DFT results

| formula | symmetry | method | result |
|---|---|---|---|
| LiAlSi | F-43m | r2SCAN meta-GGA | Li-projected mean phonon frequency 339 cm^-1; Al-projected mean phonon frequency 263 cm^-1; Si-projected mean phonon frequency 286 cm^-1 |
| stranskiite (CuZn2(AsO4)2) | - | r2SCAN meta-GGA | Cu-projected mean phonon frequency 208 cm^-1; Zn-projected mean phonon frequency 174 cm^-1; As-projected mean phonon frequency 328 cm^-1; O-projected mean phonon frequency 473 cm^-1 |
| SrSnS2 | P2_1/c, #14 | r²SCAN+rVV10 | Sr-projected mean phonon frequency 110 cm^-1; Sn-projected mean phonon frequency 103 cm^-1; S-projected mean phonon frequency 208 cm^-1 |
| BeP2 | C2/c, #15 | r2SCAN meta-GGA | Be-projected mean phonon frequency 540 cm^-1; P-projected mean phonon frequency 329 cm^-1 |
| Ca4TbO(BO3)3 | Cm, #8 | r2SCAN meta-GGA | Ca-projected mean phonon frequency 226 cm^-1; Tb-projected mean phonon frequency 131 cm^-1; B-projected mean phonon frequency 903 cm^-1; O-projected mean phonon frequency 461 cm^-1 |
| HgS2O7 | P2_1/c, #14 | r2SCAN meta-GGA | Hg-projected mean phonon frequency 73 cm^-1; S-projected mean phonon frequency 658 cm^-1; O-projected mean phonon frequency 501 cm^-1 |
| MgCd2ZnTe4 | I-4, #82 | r²SCAN+rVV10 | Mg-projected mean phonon frequency 233 cm^-1; Cd-projected mean phonon frequency 95 cm^-1; Zn-projected mean phonon frequency 134 cm^-1; Te-projected mean phonon frequency 106 cm^-1 |
| Rb6I5 | C2/m | r²SCAN+rVV10 | Rb-projected mean phonon frequency 62 cm^-1; I-projected mean phonon frequency 53 cm^-1 |
| KDyS2 | R-3m | r²SCAN+rVV10 | K-projected mean phonon frequency 132 cm^-1; Dy-projected mean phonon frequency 108 cm^-1; S-projected mean phonon frequency 226 cm^-1 |
| K4Na2SbAs | P-6m2, #187 | r²SCAN+rVV10 | K-projected mean phonon frequency 101 cm^-1; Na-projected mean phonon frequency 137 cm^-1; Sb-projected mean phonon frequency 80 cm^-1; As-projected mean phonon frequency 92 cm^-1 |
| ThPdIn | P-62m | r2SCAN meta-GGA | Th-projected mean phonon frequency 83 cm^-1; Pd-projected mean phonon frequency 105 cm^-1; In-projected mean phonon frequency 120 cm^-1 |
| Ba2Y2CuPtO8 | Pnma, #62 | r2SCAN meta-GGA | Ba-projected mean phonon frequency 101 cm^-1; Y-projected mean phonon frequency 199 cm^-1; Cu-projected mean phonon frequency 203 cm^-1; Pt-projected mean phonon frequency 190 cm^-1; O-projected mean phonon frequency 384 cm^-1 |